Computed values

With PBEsol, we obtain for MnCu8 (I4/mmm, no. 139) (remark: not the ground state) a net magnetic moment of 0.44 μB/atom. Calculations on CdTi (P-6m2, no. 187) with HSE12 yield a calculated band gap of 0.00 eV.